First-principles data

| formula | symmetry | system | theory | remark | result | expt. |
|---|---|---|---|---|---|---|
| PuRh3 | Pm-3m | +3% biaxial strain in the (110) plane, other dimensions held | hybrid DFT (HSE06) | - | calculated band gap 0.0 eV | unstrained PuRh3 (AuCu3 type, Pm-3m): band gap 0 eV (metallic, no gap) |
| FeRh5 | P4/mmm, no. 123 | - | PBEsol+DMFT | not the ground state | largest lasting moment of a d shell in the paramagnet 2.029 μB; largest instantaneous moment of a d shell 2.546 μB | - |